DFT results

According to rev-vdW-DF2, MoCl$_{4}$* on O-precovered Mo(110), 10.7 O nm⁻² (1.12 nm² surface supercell) (remark: it may split as it lands; a ligand has nearly left the adsorbed molecule; the layer has a lower arrangement that the search missed) has a shortest Mo(adsorbate)–Mo(surface) bond length of 2.58 Å, a smallest bond length between Cl of the adsorbate and Mo of the surface of 2.46 Å and a max. Mo-Cl bond length (adsorbate) of 2.96 Å.